Calculated properties

PET-OMAD-S+D3(BJ) (machine-learned potential) predicts that MoWS4 [P-6m2] has an ω_max(Γ) of the simulation cell of 467.7 cm⁻¹.
PBEsol+SOC predicts that Cu3PtNi2 [P3m1] has a density of states within about 0.2 eV of the Fermi energy of 0.935 states/eV per atom, a highest spin moment of any atom of 0.428 Bohr magnetons and a largest orbital moment magnitude on any atom of 0.042 Bohr magnetons.
r2SCAN+rVV10 predicts that VCr3B2 [Fmm2] has a density of states within about 0.2 eV of the Fermi energy of 0.743 states/eV per atom.
PBEsol gives Sc3Hf2AlRh6 [Immm] (remark: without LO-TO splitting) a maximum zone-center phonon frequency (no LO-TO splitting) of 289 cm⁻¹.